Calculated properties

bare TiN(100), reaction Mo(MeCp)(CO)2(NO) → O* + C8H7MoNO2* (Mo(MeCp)(CO)2(NO) = dicarbonyl(methylcyclopentadienyl)(nitrosyl)molybdenum) at a full inhibitor layer of acetylacetone (enol) (bound by Hacac → C5H7O2* + ½ H2; 3.4 per nm²), 1.78 nm² cell, gas at 10 Pa by transition-state theory on optB88-vdW//r2SCAN+rVV10 (remark: not checked against measurements; with estimated vibrations) → decadic logarithm of the reaction probability per incident molecule at 250 °C -19.1
clean Mo(110), reaction MoCl5 → MoCl5* (between the inhibitors) at a full inhibitor layer of 1-octanethiol (bound by OctSH → C8H17S* + ½ H2; 5.9 per nm²), less one molecule per cell,, supercell area 1.54 nm², p_gas = 10 Pa by transition-state theory on rev-vdW-DF2//r2SCAN+rVV10 (remark: not checked against measurements; each molecule is taken to wait as the bound ion; from a constrained structure, not a true saddle; the inhibitors move aside, over an unknown barrier; the reference layer relaxed to a lower form; the top may be a constrained point on the way into the layer; with estimated vibrations) → decadic logarithm of the reaction probability per incident molecule at 400 °C -5.9
clean W(110), reaction Mo(CO)6 → Mo(CO)5* + CO* at a full inhibitor layer of iodoethane (bound by EtI → C2H4* + I* + ½ H2; 2.7 per nm²), less one molecule per cell,, supercell area 1.48 nm², p_gas = 10 Pa by transition-state theory on rev-vdW-DF2//r2SCAN+rVV10 (remark: not checked against measurements; an upper limit; the inhibitors move aside, over an unknown barrier; the reference layer relaxed to a lower form; with estimated vibrations) → decadic logarithm of the reaction probability per incident molecule at 250 °C 0.0
gas-phase abstraction Cu(iPr-amd) + H → Cu(CH3CH(CH3)NC(CH2)NCH(CH3)CH3) + H2, iPr-amd: N,N'-diisopropylacetamidinate by transition-state theory with Eckart tunneling on ωB97M-V//ωB97X-D3(BJ) (remark: not checked against measurements) → common logarithm of the limiting high-pressure reaction probability per collision at 100 °C -6.6, common logarithm of the limiting high-pressure reaction probability per collision at 200 °C -5.8, common logarithm of the limiting high-pressure reaction probability per collision at 300 °C -5.3, common logarithm of the limiting high-pressure reaction probability per collision at 400 °C -4.8
the gas-phase reaction Ru(EtCp)(dmpd) + Si(OH)(NH2)3 → Ru(OSi(NH2)3)(EtCp) + Hdmpd, second reactant: a molecular model of a silanol on nitride; surface modeled: silicon nitride; Hdmpd: 2,4-dimethyl-1,3-pentadiene, dmpd: 2,4-dimethylpentadienyl by transition-state theory with Eckart tunneling on ωB97M-V//ωB97X-D3(BJ) (remark: not checked against measurements; part of the path wasn't followed, so the barrier may be higher) → common logarithm of the limiting high-pressure reaction probability per collision at 100 °C -18.4, common logarithm of the limiting high-pressure reaction probability per collision at 200 °C -16.1, common logarithm of the limiting high-pressure reaction probability per collision at 300 °C -14.5, common logarithm of the limiting high-pressure reaction probability per collision at 400 °C -13.4
abstraction reaction SiCl(CH₃)₃ + H → Si(CH₃)₃ + HCl in the gas phase by transition-state theory with Eckart tunneling on ωB97M-V//ωB97X-D3(BJ) → common logarithm of the limiting high-pressure reaction probability per collision at 100 °C -14.2, common logarithm of the limiting high-pressure reaction probability per collision at 200 °C -11.7, common logarithm of the limiting high-pressure reaction probability per collision at 300 °C -10.0, common logarithm of the limiting high-pressure reaction probability per collision at 400 °C -8.8
amorphous Al2O3 with 7.2 OH per nm², reaction [C2H5O]* + Mo(PhEt)2 → [C2H5O]Mo(PhEt)* + PhEt (Mo(PhEt)2 = bis(ethylbenzene)molybdenum) at a full inhibitor layer of ethanol (bound by EtOH + OH* → C2H5O* + H2O; 5.4 per nm²), less one molecule per cell,, 1.11 nm² cell, gas at 10 Pa by transition-state theory on rev-vdW-DF2//r2SCAN+rVV10 (remark: not checked against measurements; from a constrained structure, not a true saddle; one patch of a glass that a learned potential made; the slab has a lower form; the top may be a constrained point on the way into the layer; with estimated vibrations) → decadic logarithm of the reaction probability per incident molecule at 250 °C -29.5
MoI₄ + SiH₃ → MoI₃ + SiH₃I (abstraction, gas phase) by transition-state theory with Eckart tunneling on ωB97M-V//ωB97X-D3(BJ) (remark: not checked against measurements; in ωB97M-V at 300 °C it's limited by collisions, so only an upper bound; overstated, as the saddle lies below the reactants) → common logarithm of the limiting high-pressure reaction probability per collision at 100 °C 0.0, common logarithm of the limiting high-pressure reaction probability per collision at 200 °C 0.0, common logarithm of the limiting high-pressure reaction probability per collision at 300 °C 0.0, common logarithm of the limiting high-pressure reaction probability per collision at 400 °C 0.0
gas-phase ligand-exchange reaction BF₃ + BCl₃ → BClF₂ + BCl₂F by transition-state theory with Eckart tunneling on ωB97M-V//ωB97X-D3(BJ) (remark: not checked against measurements) → common logarithm of the limiting high-pressure reaction probability per collision at 100 °C -13.2, common logarithm of the limiting high-pressure reaction probability per collision at 200 °C -11.5, common logarithm of the limiting high-pressure reaction probability per collision at 300 °C -10.3, common logarithm of the limiting high-pressure reaction probability per collision at 400 °C -9.5
gas-phase reaction between RhH(CO)₄ and SiH₂ yielding the insertion product Rh(SiH₃)(CO)₄ by transition-state theory with Eckart tunneling on ωB97M-V//ωB97X-D3(BJ) (remark: this method missed its lab check on rates; a lower saddle may exist; overstated, as the saddle lies below the reactants; may be far slower at low pressure) → common logarithm of the limiting high-pressure reaction probability per collision at 100 °C 0.0, common logarithm of the limiting high-pressure reaction probability per collision at 200 °C -0.3, common logarithm of the limiting high-pressure reaction probability per collision at 300 °C -0.8, common logarithm of the limiting high-pressure reaction probability per collision at 400 °C -1.2
gas-phase reaction Al(CH3)3 + HOSiH2OSiH2OH → Al(OSiH2OSiH2OH)(CH3)2 + CH4, second reactant: a molecular model of a pair of neighbouring silanols; surface modeled: silica by transition-state theory with Eckart tunneling on ωB97M-V//ωB97X-D3(BJ) (remark: not checked against measurements; a proton relay through the neighboring OH wasn't searched, and can be far lower; overstated, as the saddle lies below the reactants) → common logarithm of the limiting high-pressure reaction probability per collision at 100 °C -3.1, common logarithm of the limiting high-pressure reaction probability per collision at 200 °C -3.8, common logarithm of the limiting high-pressure reaction probability per collision at 300 °C -4.2, common logarithm of the limiting high-pressure reaction probability per collision at 400 °C -4.5
gas-phase oxidative addition of SiH₄ to IrCl(CO)₃ to form IrH(SiH₃)Cl(CO)₃ by transition-state theory with Eckart tunneling on ωB97M-V//ωB97X-D3(BJ) (remark: this method missed its lab check on rates; may be far slower at low pressure) → common logarithm of the limiting high-pressure reaction probability per collision at 100 °C -5.9, common logarithm of the limiting high-pressure reaction probability per collision at 200 °C -5.5, common logarithm of the limiting high-pressure reaction probability per collision at 300 °C -5.2, common logarithm of the limiting high-pressure reaction probability per collision at 400 °C -4.9
hydroxylated monoclinic ZrO2(-111), with 4.5 bridging OH per nm², reaction O-H* + MoOCl4 → O-MoOCl3* + HCl, 1.33 nm² cell, gas at 10 Pa by transition-state theory on ωB97M-V//r2SCAN+rVV10 (remark: r2SCAN+rVV10 missed its lab check on sticking probabilities; a lower path may exist) → decadic logarithm of the reaction probability per incident molecule at 250 °C 0.0
a-Si₃N₄ with 4.3 NH₂/nm² and 4.3 NH/nm², reaction Mo(PhEt)2 → Mo(PhEt)* + PhEt (Mo(PhEt)2 = bis(ethylbenzene)molybdenum) at a full inhibitor layer of butanal (bound by butanal → C4H8O*; 0.9 per nm²), supercell area 1.16 nm², p_gas = 10 Pa by transition-state theory on rev-vdW-DF2//r2SCAN+rVV10 (remark: not checked against measurements; from a constrained structure, not a true saddle; its edge-sharing tetrahedra may be unusually reactive; one patch of a glass that a learned potential made; the slab has a lower form; with estimated vibrations) → decadic logarithm of the reaction probability per incident molecule at 250 °C -14.7
gas-phase ligand-exchange reaction Ta(CH₃)₃Cl₂ + Si₂H₆ → TaH(CH₃)₃Cl + SiH₃SiH₂Cl by transition-state theory with Eckart tunneling on ωB97M-V//ωB97X-D3(BJ) (remark: not checked against measurements) → common logarithm of the limiting high-pressure reaction probability per collision at 100 °C -20.8, common logarithm of the limiting high-pressure reaction probability per collision at 200 °C -17.5, common logarithm of the limiting high-pressure reaction probability per collision at 300 °C -15.3, common logarithm of the limiting high-pressure reaction probability per collision at 400 °C -13.8
gas-phase oxidative addition of CH₃CH₂I to Mo(CO)₅ to form Mo(C₂H₅)I(CO)₅ by transition-state theory with Eckart tunneling on ωB97M-V//ωB97X-D3(BJ) (remark: this method missed its lab check on rates; may be far slower at low pressure; backside and radical paths weren't searched) → common logarithm of the limiting high-pressure reaction probability per collision at 100 °C -15.2, common logarithm of the limiting high-pressure reaction probability per collision at 200 °C -13.1, common logarithm of the limiting high-pressure reaction probability per collision at 300 °C -11.8, common logarithm of the limiting high-pressure reaction probability per collision at 400 °C -10.8
gas-phase reaction HCl + SiH(OSiH3)3 → H2 + SiCl(OSiH3)3, second reactant: a molecular model of a hydride; surface modeled: silica by transition-state theory with Eckart tunneling on ωB97M-V//ωB97X-D3(BJ) (remark: not checked against measurements) → common logarithm of the limiting high-pressure reaction probability per collision at 100 °C -23.0, common logarithm of the limiting high-pressure reaction probability per collision at 200 °C -19.0, common logarithm of the limiting high-pressure reaction probability per collision at 300 °C -16.4, common logarithm of the limiting high-pressure reaction probability per collision at 400 °C -14.5
gas-phase abstraction Ru(EtCp)(dmpd) + CH3 → Ru(cyclo[C(CHCH3)CHCHCHCH])(dmpd) + CH4, dmpd: 2,4-dimethylpentadienyl by transition-state theory with Eckart tunneling on ωB97M-V//ωB97X-D3(BJ) (remark: not checked against measurements) → common logarithm of the limiting high-pressure reaction probability per collision at 100 °C -9.1, common logarithm of the limiting high-pressure reaction probability per collision at 200 °C -8.2, common logarithm of the limiting high-pressure reaction probability per collision at 300 °C -7.6, common logarithm of the limiting high-pressure reaction probability per collision at 400 °C -7.1
gas-phase reaction of IrF₆ with CH₃CH(CH₃)OH to form Ir(CH₃CH(CH₃)O)F₅ by proton transfer and HF elimination by transition-state theory with Eckart tunneling on ωB97M-V//ωB97X-D3(BJ) (remark: this method missed its lab check on rates; strong spin-orbit coupling is left out) → common logarithm of the limiting high-pressure reaction probability per collision at 100 °C -14.0, common logarithm of the limiting high-pressure reaction probability per collision at 200 °C -11.9, common logarithm of the limiting high-pressure reaction probability per collision at 300 °C -10.5, common logarithm of the limiting high-pressure reaction probability per collision at 400 °C -9.4
abstraction reaction WO₂Cl₂ + H → WO₂Cl + HCl in the gas phase by transition-state theory with Eckart tunneling on ωB97M-V//ωB97X-D3(BJ) (remark: not checked against measurements; strong spin-orbit coupling is left out) → common logarithm of the limiting high-pressure reaction probability per collision at 100 °C -3.8, common logarithm of the limiting high-pressure reaction probability per collision at 200 °C -3.4, common logarithm of the limiting high-pressure reaction probability per collision at 300 °C -3.1, common logarithm of the limiting high-pressure reaction probability per collision at 400 °C -3.0
amorphous MoO₃ with 4.1 OH/nm² (model of the native oxide on Mo), reaction O-[C6H11]* + HfCl4 → O-HfCl3* + [C6H11]Cl at a full inhibitor layer of 3-hexyne (bound by hexyne + H* → C6H11*; 2.7 per nm²), supercell area 1.46 nm², p_gas = 10 Pa by transition-state theory on HSE06-D3(BJ)//r2SCAN+rVV10 (remark: not checked against measurements; from a constrained structure, not a true saddle; its electronic state is in doubt; one patch of a glass that a learned potential made; other bonds change too; with estimated vibrations) → decadic logarithm of the reaction probability per incident molecule at 250 °C 0.0
gas-phase ligand-exchange reaction Rh(CH₂CHCH₂)₃ + SiH(CH₃)₃ → RhH(CH₂CHCH₂)₂ + Si(CH₂CHCH₂)(CH₃)₃ by transition-state theory with Eckart tunneling on ωB97M-V//ωB97X-D3(BJ) (remark: not checked against measurements) → common logarithm of the limiting high-pressure reaction probability per collision at 100 °C -23.8, common logarithm of the limiting high-pressure reaction probability per collision at 200 °C -20.1, common logarithm of the limiting high-pressure reaction probability per collision at 300 °C -17.7, common logarithm of the limiting high-pressure reaction probability per collision at 400 °C -16.0
bare Ru(0001), reaction [C2H3O2]* + TiCl4 → Cl* + [C2H3O2]TiCl3* at a full inhibitor layer of acetic acid (bound by AcOH → C2H3O2* + ½ H2; 7.6 per nm²), 1.57 nm² cell, gas at 10 Pa by transition-state theory on r2SCAN+rVV10 (remark: not checked against measurements; with estimated vibrations) → decadic logarithm of the reaction probability per incident molecule at 250 °C -16.6
the gas-phase ligand exchange NbF5 + SiCl4 → NbClF4 + SiCl3F by transition-state theory with Eckart tunneling on ωB97M-V//ωB97X-D3(BJ) (remark: not checked against measurements) → common logarithm of the limiting high-pressure reaction probability per collision at 100 °C -13.3, common logarithm of the limiting high-pressure reaction probability per collision at 200 °C -11.6, common logarithm of the limiting high-pressure reaction probability per collision at 300 °C -10.4, common logarithm of the limiting high-pressure reaction probability per collision at 400 °C -9.6
gas-phase silylation Mo(CH2CHCH2)Cp(CO)2 + Si2H6 → Mo(SiH3)Cp(CO)2 + SiH3CH2CHCH2 by transition-state theory with Eckart tunneling on ωB97M-V//ωB97X-D3(BJ) (remark: not checked against measurements) → common logarithm of the limiting high-pressure reaction probability per collision at 100 °C -32.3, common logarithm of the limiting high-pressure reaction probability per collision at 200 °C -26.8, common logarithm of the limiting high-pressure reaction probability per collision at 300 °C -23.2, common logarithm of the limiting high-pressure reaction probability per collision at 400 °C -20.6
amorphous SiO2 with 4.1 OH per nm², reaction O-H* + AlMe2(OiPr) → O-AlMe2* + iPrOH (AlMe2(OiPr) = isopropoxodimethylaluminium), 1.45 nm² cell, gas at 10 Pa by transition-state theory on rev-vdW-DF2//r2SCAN+rVV10 (remark: this method missed its lab check on sticking probabilities; an upper limit; no saddle was found; one patch of a glass that a learned potential made; the slab has a lower form) → decadic logarithm of the reaction probability per incident molecule at 250 °C 0.0
bare C54-TiSi2(001), reaction Ru(EtCp)(NC4H4) → C11H12NRu* + H* (by C-H scission; Ru(EtCp)(NC4H4) = (ethylcyclopentadienyl)(pyrrolyl)ruthenium), 1.57 nm² cell, gas at 10 Pa by transition-state theory on optB88-vdW//r2SCAN+rVV10 (remark: r2SCAN+rVV10 missed its lab check on sticking probabilities; its electronic state is in doubt; the slab has a lower form) → decadic logarithm of the reaction probability per incident molecule at 250 °C 0.0
homogeneous gas reaction WO₂Cl₂ + BH₃ → WH(O)(BH₂O)Cl₂ (addition route) by transition-state theory with Eckart tunneling on ωB97M-V//ωB97X-D3(BJ) (remark: not checked against measurements; in ωB97M-V at 300 °C it's limited by collisions, so only an upper bound; overstated, as the saddle lies below the reactants; may be far slower at low pressure) → common logarithm of the limiting high-pressure reaction probability per collision at 100 °C 0.0, common logarithm of the limiting high-pressure reaction probability per collision at 200 °C 0.0, common logarithm of the limiting high-pressure reaction probability per collision at 300 °C 0.0, common logarithm of the limiting high-pressure reaction probability per collision at 400 °C 0.0
gas-phase abstraction Cu(acac)2 + OH → Cu(CH3C(O)CHC(CH2)O)(acac) + H2O, acac: acetylacetonate by transition-state theory with Eckart tunneling on ωB97M-V//ωB97X-D3(BJ) (remark: not checked against measurements) → common logarithm of the limiting high-pressure reaction probability per collision at 100 °C -3.3, common logarithm of the limiting high-pressure reaction probability per collision at 200 °C -3.3, common logarithm of the limiting high-pressure reaction probability per collision at 300 °C -3.4, common logarithm of the limiting high-pressure reaction probability per collision at 400 °C -3.4
gas-phase reaction InCl₃ + HI → InCl₂I + HCl by transition-state theory with Eckart tunneling on ωB97M-V//ωB97X-D3(BJ) (remark: this method missed its lab check on rates; overstated, as the saddle lies below the reactants) → common logarithm of the limiting high-pressure reaction probability per collision at 100 °C -2.5, common logarithm of the limiting high-pressure reaction probability per collision at 200 °C -2.8, common logarithm of the limiting high-pressure reaction probability per collision at 300 °C -2.9, common logarithm of the limiting high-pressure reaction probability per collision at 400 °C -3.0
oxygen atom transfer between MoCl₄ and N₂O to give MoOCl₄ and N₂ in the gas phase by transition-state theory with Eckart tunneling on ωB97M-V//ωB97X-D3(BJ) (remark: this method missed its lab check on rates; spin-contaminated; needs a change of spin, so may be far slower) → log10 of the fraction of collisions leading to reaction at 100 °C (singlet path, high-pressure limit) -23.8, log10 of the fraction of collisions leading to reaction at 200 °C (singlet path, high-pressure limit) -19.7, log10 of the fraction of collisions leading to reaction at 300 °C (singlet path, high-pressure limit) -17.0, log10 of the fraction of collisions leading to reaction at 400 °C (singlet path, high-pressure limit) -15.0
the gas-phase protolysis MoF6 + CH3OH → Mo(CH3O)F5 + HF by transition-state theory with Eckart tunneling on ωB97M-V//ωB97X-D3(BJ) (remark: this method missed its lab check on rates) → common logarithm of the limiting high-pressure reaction probability per collision at 100 °C -11.1, common logarithm of the limiting high-pressure reaction probability per collision at 200 °C -9.8, common logarithm of the limiting high-pressure reaction probability per collision at 300 °C -8.9, common logarithm of the limiting high-pressure reaction probability per collision at 400 °C -8.3